First-principles data

Hf6NiSb2 [P-62m] by DFT (LDA) → density 13.02 g/cm³, states at Fermi level 0.60 per eV per atom
Pd2Sn [Pnma] by DFT-r2SCAN → density 10.91 g/cm³, energy above competing phases -11 meV/atom, cohesive energy 4.32 eV/atom, states at Fermi level 0.36 per eV per atom [expt.: density 11.08 g/cm³ (paolovite, calculated from cell, X-ray)]
Hf4RuPd [P4/mmm] by DFT-PBE → density 13.33 g/cm³, energy above competing phases 37 meV/atom, cohesive energy 6.49 eV/atom, states at Fermi level 0.87 per eV per atom
LiBe2B4 [Immm] by DFT-r2SCAN → density 2.07 g/cm³, energy above competing phases 227 meV/atom, cohesive energy 4.80 eV/atom, states at Fermi level 0.17 per eV per atom
LiBC [P63/mmc] by DFT-r2SCAN → density 2.17 g/cm³, energy above competing phases -87 meV/atom, cohesive energy 5.58 eV/atom
K2GeBr2Cl2 [Pbam] by r2SCAN+rVV10 → density 2.96 g/cm³, energy above competing phases 70 meV/atom, cohesive energy 3.15 eV/atom
NaTl2F3 [I4/mmm] by r2SCAN+rVV10 → density 7.42 g/cm³, energy above competing phases 63 meV/atom, cohesive energy 3.61 eV/atom
half-Heusler TiNiSb by DFT-r2SCAN → density 7.34 g/cm³, energy above competing phases 52 meV/atom, cohesive energy 4.52 eV/atom, states at Fermi level 0.74 per eV per atom
LiTiPtIn [F-43m] by DFT-r2SCAN → density 9.56 g/cm³, energy above competing phases -63 meV/atom, cohesive energy 4.34 eV/atom
AgPbSF [P4/nmm] by r2SCAN+rVV10 → density 8.16 g/cm³, energy above competing phases 3 meV/atom, cohesive energy 3.74 eV/atom
K3NbO2Br4 [Amm2] by r2SCAN+rVV10 → density 3.63 g/cm³, energy above competing phases 53 meV/atom, cohesive energy 4.20 eV/atom
CrSiSe3 [R-3] by r2SCAN+rVV10 → density 4.78 g/cm³, energy above competing phases -26 meV/atom, cohesive energy 4.00 eV/atom